First-principles data

Q: What does r²SCAN give for KMg2BO3Br2 (R32)?
A: The reciprocal of the direction-averaged inverse hole effective mass is 2.272 m₀ and the ω_max(Γ) of the simulation cell is 1269 cm⁻¹.

Task: estimate the r²SCAN result for Mg2GeO4 (Fddd).
Answer: average electron effective mass 0.35 m₀

Q: What does LDA give for BiNiIn2AgSb (C2, no. 5) (at 2 GPa)?
A: The near-Fermi-level density of states (DOS, window half-width ≈ 0.2 eV) is 0.475 states/eV per atom.

Task: estimate the TM result for B4PAsSb2 (I-42m, no. 121) (+3% biaxial strain in the (001) plane, other dimensions held).
Answer: energy relative to the unstrained structure 24.13 meV atom⁻¹ and mean biaxial stress (tension positive) 8.159 GPa